With ωB97M(2)//PBE0-D3(BJ), we obtain for the gas-phase reaction SnH3Cl → SnH3 + Cl a bond dissociation enthalpy at 298 K of 388.0 kJ/mol.

Calculations on the gas-phase reaction TaO(NMe2)3 → TaO(NMe2)2 + NMe2 with CCSD(T)//PBE0-D3(BJ) (remark: not checked against measurements) yield a bond dissociation enthalpy at 298 K of 383.3 kJ/mol.

With PBE0-D3(BJ), we obtain for the gas-phase reaction GeF4(OH2) → GeF4 + H2O (remark: not checked against measurements) a bond dissociation enthalpy at 298 K of 27.3 kJ/mol and an entropy change of the reaction at 298 K and 1 bar of 117 J/(mol K).

With ωB97M-V//PBE0-D3(BJ), we obtain for the gas-phase reaction Ti(NH2)(NMe2)3 → Ti(NH2)(NMe2)2 + NMe2 (remark: not checked against measurements; unsure, as CCSD(T) disagrees) a bond dissociation enthalpy at 298 K of 309.5 kJ/mol, a Gibbs free energy of reaction at 298 K and 1 bar of 253 kJ/mol, a Gibbs free energy of reaction at 500 K and 1 bar of 213 kJ/mol and a Gibbs free energy of reaction at 700 K and 1 bar of 175 kJ/mol.

With ωB97M-V//PBE0-D3(BJ), we obtain for the gas-phase reaction MgMeCl → MgCl + Me (remark: not checked against measurements) a bond dissociation enthalpy at 298 K of 278.4 kJ/mol, a Gibbs free energy of reaction at 298 K and 1 bar of 236 kJ/mol, a Gibbs free energy of reaction at 500 K and 1 bar of 207 kJ/mol and a Gibbs free energy of reaction at 700 K and 1 bar of 178 kJ/mol.

With CCSD(T)//PBE0-D3(BJ), we obtain for the gas-phase reaction Mo(PhEt)(CO)3 → Mo(PhEt)(CO)2 + CO (PhEt: ethylbenzene) a bond dissociation enthalpy at 298 K of 210.9 kJ/mol.

With CCSD(T)//PBE0-D3(BJ), we obtain for the gas-phase reaction GaHEt2 → GaHEt + Et (remark: not checked against measurements) a bond dissociation enthalpy at 298 K of 299.0 kJ/mol.

Calculations on the gas-phase reaction SnF4(NMe3) → SnF4 + NMe3 with r²SCAN-D4//PBE0-D3(BJ) (remark: not checked against measurements) yield a bond dissociation enthalpy at 298 K of 143.9 kJ/mol.

With ωB97M(2)//PBE0-D3(BJ), we obtain for the gas-phase reaction PHCl2 → PCl2 + H a bond dissociation enthalpy at 298 K of 304.3 kJ/mol.

With PBE0-D3(BJ), we obtain for the gas-phase reaction AgCp → Ag + Cp (remark: not checked against measurements) a bond dissociation enthalpy at 298 K of 143.7 kJ/mol and an entropy change of the reaction at 298 K and 1 bar of 125 J/(mol K).

Calculations on the gas-phase reaction BCl2(acac) → BCl2 + acac (acac: acetylacetonato) with ωB97M-V//PBE0-D3(BJ) (remark: not checked against measurements) yield a bond dissociation enthalpy at 298 K of 568.2 kJ/mol, a Gibbs free energy of reaction at 298 K and 1 bar of 503 kJ/mol, a Gibbs free energy of reaction at 500 K and 1 bar of 458 kJ/mol and a Gibbs free energy of reaction at 700 K and 1 bar of 414 kJ/mol.

Calculations on the gas-phase reaction Sc(C5Me5)3 → Sc(C5Me5)2 + C5Me5 with ωB97M(2)//PBE0-D3(BJ) (remark: not checked against measurements) yield a bond dissociation enthalpy at 298 K of 161.1 kJ/mol.

Calculations on the gas-phase reaction ReEt(CO)5 → Re(CO)5 + Et with ωB97M(2)//PBE0-D3(BJ) yield a bond dissociation enthalpy at 298 K of 232.3 kJ/mol.

Calculations on the gas-phase reaction AlF3(py) → AlF3 + pyridine (py: pyridine) with r²SCAN-D4//PBE0-D3(BJ) (remark: this method missed its lab check) yield a bond dissociation enthalpy at 298 K of 183.5 kJ/mol.

Calculations on the gas-phase reaction BMe2(tBu) → BMe2 + tBu with PBE0-D3(BJ) (remark: not checked against measurements) yield a bond dissociation enthalpy at 298 K of 366.3 kJ/mol and an entropy change of the reaction at 298 K and 1 bar of 197 J/(mol K).

Calculations on the gas-phase reaction SiCpCl3 → SiCl3 + Cp with ωB97M-V//PBE0-D3(BJ) (remark: not checked against measurements) yield a bond dissociation enthalpy at 298 K of 320.4 kJ/mol, a Gibbs free energy of reaction at 298 K and 1 bar of 262 kJ/mol, a Gibbs free energy of reaction at 500 K and 1 bar of 222 kJ/mol and a Gibbs free energy of reaction at 700 K and 1 bar of 182 kJ/mol.

With ωB97M-V//PBE0-D3(BJ), we obtain for the gas-phase reaction SBr2 → SBr + Br (remark: not checked against measurements) a bond dissociation enthalpy at 298 K of 196.9 kJ/mol, a Gibbs free energy of reaction at 298 K and 1 bar of 162 kJ/mol, a Gibbs free energy of reaction at 500 K and 1 bar of 138 kJ/mol and a Gibbs free energy of reaction at 700 K and 1 bar of 114 kJ/mol.

With ωB97M-V//PBE0-D3(BJ), we obtain for the gas-phase reaction TeMeEt → TeMe + Et (remark: spin-orbit coupling is treated only roughly) a bond dissociation enthalpy at 298 K of 206.8 kJ/mol, a Gibbs free energy of reaction at 298 K and 1 bar of 157 kJ/mol, a Gibbs free energy of reaction at 500 K and 1 bar of 123 kJ/mol and a Gibbs free energy of reaction at 700 K and 1 bar of 88 kJ/mol.

Calculations on the gas-phase reaction Ti(nPr)(NMe2)3 → Ti(NMe2)3 + nPr with ωB97M-V//PBE0-D3(BJ) yield a bond dissociation enthalpy at 298 K of 247.7 kJ/mol, a Gibbs free energy of reaction at 298 K and 1 bar of 189 kJ/mol, a Gibbs free energy of reaction at 500 K and 1 bar of 148 kJ/mol and a Gibbs free energy of reaction at 700 K and 1 bar of 108 kJ/mol.

With PBE0-D3(BJ), we obtain for the gas-phase reaction InH2(nPr) → InH2 + nPr (remark: not checked against measurements) a bond dissociation enthalpy at 298 K of 240.2 kJ/mol and an entropy change of the reaction at 298 K and 1 bar of 164 J/(mol K).

With PBE0-D3(BJ), we obtain for the gas-phase reaction GaH2(OEt) → GaH(OEt) + H (remark: not checked against measurements) a bond dissociation enthalpy at 298 K of 318.1 kJ/mol and an entropy change of the reaction at 298 K and 1 bar of 119 J/(mol K).

Calculations on the gas-phase reaction TiCl4(NH2Me) → TiCl4 + MeNH2 with r²SCAN-D4//PBE0-D3(BJ) (remark: not checked against measurements) yield a bond dissociation enthalpy at 298 K of 77.5 kJ/mol.

Calculations on the gas-phase reaction MoCl5 → MoCl4 + Cl with ωB97M(2)//PBE0-D3(BJ) yield a bond dissociation enthalpy at 298 K of 185.4 kJ/mol.

With r²SCAN-D4//PBE0-D3(BJ), we obtain for the gas-phase reaction SiF3(NCO) → SiF3 + NCO (remark: not checked against measurements) a bond dissociation enthalpy at 298 K of 511.9 kJ/mol.